Simulation summary

| formula | space group | case | theory | lattice thermal conductivity κL in the c direction at room temperature from the phonon BTE with the r2SCAN functional [W/m·K] | expt. |
|---|---|---|---|---|---|
| Cu3Hg2Ga3Si4Te16 | #81 | temperature: 300 | r2SCAN | 1.89 | - |
| NiAs-type magnesium selenide | - | temperature: 300 | r2SCAN | 6.11 | - |
| LaBi3Ge3Se3S9 | #161 | temperature: 300 | r2SCAN | 0.42 | - |
| AlN | F-43m | temperature: 300, grain: 20 | r2SCAN+rVV10 | 321.45 | AlN (hexagonal, P63mc): thermal conductivity 285 W/(m K) |
| chalcopyrite CuBSe2 | #122 | temperature: 300 | r2SCAN | 7.91 | - |
| ScIn17N18 | #160 | temperature: 300, grain: 20 | r2SCAN+rVV10 | 63.28 | - |
| tetrarooseveltite (bismuth arsenate) | - | temperature: 300 | r2SCAN | 2.00 | - |
| NiPS | #60 | temperature: 300 | r2SCAN+rVV10 | 29.81 | - |
| NaInBiSb3 | #62 | temperature: 300 | r2SCAN | 0.33 | - |
| ZnBe2S3 | #44 | temperature: 300 | r2SCAN | 26.68 | - |
| CuHgZnInTe4 | #82 | temperature: 300 | r2SCAN | 2.24 | - |
| α-PbO2-type SnO2 | Pbcn | temperature: 300 | r2SCAN | 31.25 | SnO2 (tetragonal, P42/mnm): thermal conductivity 51.4 W/(m K) (single crystal, along c, 298 K, laser flash) |